crystal  symmetry  case  functional  remark  result  observed
C10H16N2O2  P-1, No. 2  -  evGW@r²SCAN  -  calculated energy gap 6.14 eV  -
Co2Rh2NiAg  Amm2, No. 38  -  BEEF-vdW  doubtful: it includes the strain energy of another functional's geometry  heat of formation 0.24 eV atom⁻¹  -
NbWMoSe6  Cm, No. 8  -3% biaxial strain in the (010) plane  HSE12  -  electronic DOS in a window of about ±0.2 eV centered on the Fermi energy 0.287 states/eV per atom  -
YScGa2O6  P-3  -  vdW-DF2  doubtful: it includes the strain energy of another functional's geometry  heat of formation -2.91 eV atom⁻¹  -
Nb3PbC  Cmcm  -  PET-MAD-S 1.6 (machine-learned potential)  -  modulus of rigidity (Hill average) 71.36 GPa; Hill-averaged Young's modulus 182.3 GPa; Poisson's ratio (Hill) 0.277; polycrystalline longitudinal sound velocity 4.877 km/s; transverse elastic wave velocity in the polycrystal 2.707 km/s; Debye temperature from elastic wave velocities 349.2 K  -
Nb7Pt  I4/mmm, No. 139  -  vdW-DF3-opt1  -  electronic DOS in a window of about ±0.2 eV centered on the Fermi energy 0.821 states/eV per atom  -
Mg2AlTaO6  R3, No. 146  -  GGA-PBEsol  -  low-frequency dielectric constant 16.2  -
YInCl6  C2  -  r²SCAN+D3(BJ)  -  volume 28.1 Å³/atom  -
Ba3Ag3Cd2InGe6  F222, No. 22  -  TASK  -  electronic DOS in a window of about ±0.4 eV centered on the Fermi energy 0.219 states/eV per atom  -
SO2Cl2  Fdd2, No. 43  at 4 GPa  r²SCAN+rVV10  -  effective mass of electrons 1.49 m_e  -
CaLaZn  I4mm, No. 107  -1.6% uniaxial strain along [100]  r²SCAN  -  volume 30.4 Å³/atom  -
CaRuFeGe2  I-4m2, No. 119  -  r²SCAN  -  electronic DOS in a window of about ±0.2 eV centered on the Fermi energy 0.382 states/eV per atom; spin polarization around the Fermi energy -6.11 %; largest atomic spin magnetic moment 2.632 μB  -
Y2FeAu  P4/mmm, No. 123  -  HSE  doubtful  net spin moment 0.54 μB/atom  -
Cd3Ga3Si2SbO14  P321  -  TASK  doubtful  hole effective mass (harmonic mean over directions) 3.558 m_e  -
Pt3Cu5  I-4m2, No. 119  -  r²SCAN  -  electronic DOS in a window of about ±0.2 eV centered on the Fermi energy 0.499 states/eV per atom  -
BaMoSbO6  P-31c, No. 163  -  DFT-LDA  -  electronic DOS in a window of about ±0.4 eV centered on the Fermi energy 0.269 states/eV per atom  -
WAs  Cmcm, No. 63  -  mBEEF  doubtful: it includes the strain energy of another functional's geometry  heat of formation 0.17 eV atom⁻¹  -
ordered PdNiSn0.5Ge0.5  C2/m, No. 12  -  HISS  -  volume 14.4 Å³/atom  -
Sr4ZnO5  I4  -  MACE-MPA-0 (machine-learned potential)  -  volume 16.3 Å³/atom  -
BaEuCu2Se2F2  P4mm  +1% biaxial strain in the (001) plane  GGA-PBEsol  -  volume 18.4 Å³/atom  -
Pb2ZrTiO6  Pmm2  +0.75% biaxial strain in the (001) plane  MACE-MPA-0 (machine-learned potential)  -  volume 14.6 Å³/atom  -
C8H12  C2/c, No. 15  at 2 GPa  rVV10  without LO-TO splitting  ω_max(Γ) 3154 cm⁻¹  -
SiSe2  P-3m1, No. 164  -2% uniaxial strain along [11-20]  HSE06+D3  -  calculated energy gap 0.91 eV  unstrained SiSe2 (phase not stated): band gap 2.4 eV
ordered CdSe0.125S0.375Te0.5  Pm, No. 6  at 3 GPa  HSE  -  calculated energy gap 0.92 eV  -